With WC, we obtain for the Rh-Pt-Al compound Rh4PtAl5 (space group #123) a calculated Eg of 0.00 eV.

Calculations on the (010) surface plane of yttrium scandium indium nitride YScInN3 (space group #59) (7.1 Å film) with DFT-HSE06 yield a specific surface energy of 0.99 J m-2.

Calculations on the Hf_{i}⁰ defect in hafnium tungsten titanium oxide HfWTi2O8 (space group #5) (36-atom cell) with DFT-r2SCAN yield a max. displacement of host atoms of 0.580 Å.

Calculations on the indium gallium aluminum antimonide InGa3Al4Sb8 (space group #5) with DFT-PBEsol yield a hole effective mass mh* harmonically averaged over directions of 0.083 m0.

Calculations on the Sr_{La} defect (14-fold site) in La-Pd-Ni-Ga compound La2Pd3NiGa2 (space group #156) (1 in 8) with DFT-PBEsol yield a DOS within ~0.4 eV of EF of 0.569 states/eV per atom.

With DFT-PBEsol, we obtain for Ag2Te2S(010) surface (space group #12) (6.4 Å film) a mean nearest-neighbour distance of 2.502 Å, a film thickness t from the outermost nuclear positions of 5.320 Å and a min. internuclear distance of 2.361 Å.

With r2SCAN+rVV10, we obtain for the Se_{Te}⁰ defect (site 4 of 4) in TaWSe2Te2 (space group #156) (36-atom cell) a mean outward displacement of first-shell atoms from the defect site of -0.065 Å and a max. displacement of host atoms of 0.065 Å.

With DFT-PBEsol, we obtain for Co substituting for Al (next to 8 Al and 4 Ti) in TiAl2 (space group I41/amd) (1 in 16) an energy of substitution of 0.28 eV.

Calculations on ordered Li2S0.5Se0.5(101) surface (space group #123) (6.7 Å film) with DFT-HSE06 yield a calculated minimum vertical band gap of 4.097 eV.

Calculations on the Cu_{Ni} defect in Zr-Ni-Ag compound Zr2Ni2Ag (space group #127) (1 in 12) with DFT-r2SCAN yield an energy of substitution of 0.50 eV.

With DFT-r2SCAN, we obtain for V substituting for Nb in Ti3NbGe8 (space group C222) (1 in 4) a DOS within ~0.4 eV of EF of 0.319 states/eV per atom.

With DFT-r2SCAN, we obtain for NaHClBr(010) surface (space group #8) (8.8 Å film) a film thickness t from the outermost nuclear positions of 6.986 Å and a min. internuclear distance of 1.423 Å.

With optB88-vdW, we obtain for a freestanding sheet of ordered NiSe0.5S1.5 (space group #164) (2 layers) (remark: doubtful) a work function φ of 5.49 eV.

Calculations on Mo substituting for Nb in Ag3NbS2Se2 (space group Cmm2) (1 in 4) with DFT-PBEsol yield a calculated largest Eg near the Fermi energy of 0.914 eV and a calculated ε(lowest unoccupied) − ε(highest occupied) of 0.000 eV.

Calculations on the uranium iron phosphide UFe2P2 (space group #139) with DFT-PBEsol yield a lattice constant a of 3.757 Å and a c lattice constant of 9.208 Å.

With r2SCAN+D3(BJ), we obtain for a freestanding sheet of calcium cadmium iodide CaCdI4 (space group #12) (1 layer) a cleavage energy Ecl of 0.18 J m-2.

With DFT-r2SCAN, we obtain for the Li-In-Mn-Rh compound LiInMn4Rh6 (space group #139) a DOS within ~0.4 eV of EF of 0.826 states/eV per atom, a DOS spin polarization near EF of 53.07 %, a maximum site-projected spin moment of 3.712 μ_B and an alloy formation enthalpy from the P4/mmm parent compounds InMn2Rh3 and LiMn2Rh3 of -17.06 meV per atom.

Calculations on the Se_{Cl} defect (6-fold site) in rubidium chloride RbCl2 (space group #139) (1 in 20) with SevenNet-l3i5 (machine-learned potential) (remark: doubtful: the cell's symmetry or starting geometry may have kept it from a lower structure) yield an energy of substitution of 1.57 eV.

Calculations on the Mo_{Al}⁰ defect (next to 6 Al, 2 Cu, 2 Mo and 2 W) in W-Mo-Cu-Al compound WMo3Cu2Al10 (space group #65) (32-atom cell, from the pure elements) with r2SCAN+SOC (remark: doubtful: it includes the strain energy of another functional's geometry) yield a formation energy E_f of 2.20 eV.

With DFT-r2SCAN, we obtain for the C_{P} defect in francium sodium phosphide FrNa2P (space group #59) (1 in 8) a lattice constant a of 4.947 Å, a b-axis lattice constant of 7.025 Å, a c lattice constant of 7.458 Å, a mean distance between the dopant and its 6 nearest neighbours of 2.730 Å and a relative variation of the volume per atom of -1.202 %.

Calculations on the Va_{Mo}⁰ defect in Ti-Mo-Cu compound Ti6MoCu (space group #139) (32-atom cell) with HSEsol yield a DOS within ~0.4 eV of EF of 0.939 states/eV per atom.

With PBEsol+DMFT, we obtain for the hafnium vanadium nitride Hf3VN4 (space group #221) (remark: not the ground state) a maximum long-time d-shell magnetic moment in the paramagnetic phase of 2.444 μ_B and a maximum equal-time d-shell moment of 2.700 μ_B.

Calculations on the Cu_{In} defect in fluorite-type PtIn2 (1 in 16) with MACE-MPA-0 (machine-learned potential) yield an energy of substitution of 1.17 eV.

With DFT-PBEsol, we obtain for Y2MnAsO8 (space group #119) a magnetic moment per atom of 0.17 μB per atom.

Calculations on Pt5S3Se5Te2 (space group #156) with SOGGA yield a DOS within ~0.4 eV of EF of 0.287 states/eV per atom.

With r2SCAN+rVV10, we obtain for the (110) surface plane of Mo-Ni-Al compound MoNi2Al (space group #123) (7.6 Å film) a work function φ of 4.61 eV.

Calculations on a freestanding sheet of iron nickel telluride FeNiTe (space group #164) (1 layer) with r2SCAN+rVV10 (remark: doubtful: differences from other cells or methods may come from unequal k-meshes, smearings or other settings) yield a maximum site-projected spin moment of 2.949 μ_B.

Calculations on a neutral Ta interstitial in Ta2Ni5 (space group C2/c) (28-atom cell, Ni-rich) with DFT-r2SCAN yield a formation energy E_f of 5.98 eV.

With DFT (LDA), we obtain for the (10-10) surface plane of Mg-Zn compound Mg5Zn (space group #155) (9.2 Å film) a calculated Eg of 0.00 eV.

Calculations on the Mg-Pd-Bi compound Mg4Pd5Bi (space group #123) with DFT-r2SCAN yield a lattice constant a of 3.227 Å, a c lattice constant of 16.16 Å, a crystal density of 8.271 g/cm^3, a mean nearest-neighbour distance of 2.756 Å and a min. internuclear distance of 2.702 Å.

Calculations on the Pd-Cu compound Pd7Cu5 (space group #12) with MACE-MPA-0 (machine-learned potential) yield a formation energy per atom of -0.07 eV per atom.

Calculations on the Va_{Co}⁰ defect in Fe-Co-Ni-Al compound FeCoNiAl (space group #216) (32-atom cell) with DFT-r2SCAN yield a DOS within ~0.4 eV of EF of 0.570 states/eV per atom, a DOS spin polarization near EF of -51.98 % and a maximum site-projected spin moment of 3.209 μ_B.